Simulation summary

compound; theory; remark; result
β-Al1.25In0.25Ga0.5O3/β-(AlxGa1−x)2O3 (x = 0.125) heterojunction grown on β-Ga2O3(001); a dielectric-dependent hybrid + SOC; this method failed a lab check: barrier for holes; hole barrier from the first layer into the second -0.219 eV
HgxMg1−xS (x = 0.0625)/Ge heterojunction grown on Ge(110); HSE06 + SOC; -; "hole barrier from the first layer into the second -2.91 eV; calculated first layer's gap 3.79 eV; calculated second layer's gap 0.716 eV"
AlxGa1−xN (x = 0.1875)/AlxGa1−xN (x = 0.875) heterojunction grown on Al0.1875Ga0.8125N(10−10); HSE06 + SOC; this method failed a lab check: barrier for holes; hole barrier from the first layer into the second 0.495 eV
ZnxMg1−xSe (x = 0.75)/Ge heterojunction grown on Si0.125Ge0.875(110); HSE06 + SOC; -; "hole barrier from the first layer into the second -1.72 eV; calculated first layer's gap 2.54 eV; calculated second layer's gap 0.676 eV"
Hg0.25Mg0.75Se/AlSb on GaSb(110); HSE06 + SOC; -; "hole barrier from the first layer into the second -1.73 eV; calculated first layer's gap 2.00 eV; calculated second layer's gap 1.43 eV"
AlAs0.1875P0.3125Sb0.5/InP0.6875Sb0.3125 on InP(001); HSE06 + SOC; -; hole barrier from the first layer into the second -0.431 eV
AlxGa1−xN (x = 0.75)/AlxGa1−xN (x = 0.25) heterojunction grown on AlN(0001); HSE06 + SOC; this method failed a lab check: barrier for holes; hole barrier from the first layer into the second -0.518 eV
KxNa1−xTaO3 (x = 0.5)/LaAlxY1−xO3 (x = 0.75) heterojunction grown on SrTiO3(001); a dielectric-dependent hybrid + SOC; -; "hole barrier from the first layer into the second -0.164 eV; calculated first layer's gap 4.01 eV; calculated second layer's gap 6.40 eV"
β-(InxGa1−x)2O3 (x = 0.125)/β-AlInxGa1−xO3 (x = 0.25) heterojunction grown on β-In0.25Ga1.75O3(010); a dielectric-dependent hybrid + SOC; this method failed a lab check: barrier for holes; hole barrier from the first layer into the second 0.0166 eV
ZnO/MgxZn1−xO (x = 0.1875) heterojunction grown on In0.375Al0.625N(0001); HSE06 + SOC; this method failed a lab check: barrier for holes; hole barrier from the first layer into the second 0.143 eV
AlxGa1−xN (x = 0.1875)/GaN heterojunction grown on Al0.8125Ga0.1875N(0001); HSE06 + SOC; this method failed a lab check: barrier for holes; hole barrier from the first layer into the second -0.148 eV
Hg0.125Zn0.8125Mg0.0625Te/Al0.125Ga0.875P0.125Sb0.875 heterojunction grown on GaSb(110); HSE06 + SOC; -; "hole barrier from the first layer into the second -0.591 eV; calculated first layer's gap 1.62 eV; calculated second layer's gap 0.588 eV"
β-(InxGa1−x)2O3 (x = 0.125)/β-AlxIn1−xGaO3 (x = 0.5) heterojunction grown on β-In0.25Ga1.75O3(001); a dielectric-dependent hybrid + SOC; this method failed a lab check: barrier for holes; hole barrier from the first layer into the second -0.181 eV
BaxPb1−xSnO3 (x = 0.5)/NaTaO3 heterojunction grown on KTa0.75Nb0.25O3(001); a dielectric-dependent hybrid + SOC; -; "hole barrier from the first layer into the second 0.297 eV; calculated first layer's gap 3.16 eV; calculated second layer's gap 4.06 eV"
β-Al0.25In0.25Ga1.5O3/β-AlInxGa1−xO3 (x = 0.25) heterojunction grown on β-Ga2O3(−201); a dielectric-dependent hybrid + SOC; this method failed a lab check: barrier for holes; hole barrier from the first layer into the second 0.193 eV
SrSn0.5Ti0.5O3/SrTiO3 on SrTiO3(001); a dielectric-dependent hybrid + SOC; -; "hole barrier from the first layer into the second -0.607 eV; calculated first layer's gap 5.31 eV; calculated second layer's gap 3.45 eV"
La0.5Bi0.5LuO3/Ba0.5Sr0.5Zr0.5Hf0.5O3 on La0.5Bi0.5LuO3(001); a dielectric-dependent hybrid + SOC; -; "hole barrier from the first layer into the second 1.12 eV; calculated first layer's gap 3.99 eV; calculated second layer's gap 5.71 eV"
KxNa1−xTaO3 (x = 0.5)/SrTiO3 heterojunction grown on SrTiO3(001); a dielectric-dependent hybrid + SOC; -; "hole barrier from the first layer into the second -0.457 eV; calculated first layer's gap 4.01 eV; calculated second layer's gap 3.45 eV"
Ge1−xSnx (x = 0.125)/Si0.59375Ge0.28125Sn0.125 heterojunction grown on Si0.5Ge0.5(001); HSE06 + SOC; -; "hole barrier from the first layer into the second 0.578 eV; calculated second layer's gap 0.716 eV"
β-(AlxGa1−x)2O3 (x = 0.125)/β-(AlxGa1−x)2O3 (x = 0.625) heterojunction grown on β-AlGaO3(−201); a dielectric-dependent hybrid + SOC; this method failed a lab check: barrier for holes; hole barrier from the first layer into the second 0.284 eV
MgSe/InAs heterojunction grown on InAs0.75P0.25(110); HSE06 + SOC; -; "hole barrier from the first layer into the second -1.81 eV; calculated first layer's gap 3.34 eV; calculated second layer's gap 0.332 eV"
ZnO/MgxZn1−xO (x = 0.375) heterojunction grown on Mg0.375Zn0.625O(0001); HSE06 + SOC; this method failed a lab check: barrier for holes; hole barrier from the first layer into the second 0.366 eV
InxAl1−xP (x = 0.625)/InxAl1−xP (x = 0.3125) heterojunction grown on In0.625Al0.375P(001); HSE06 + SOC; -; "hole barrier from the first layer into the second 0.0253 eV; calculated second layer's gap 1.94 eV"
InAs/In0.5625Ga0.4375As0.125P0.5625Sb0.3125 heterojunction grown on GaSb(001); HSE06 + SOC; -; "hole barrier from the first layer into the second -0.249 eV; calculated first layer's gap 0.263 eV"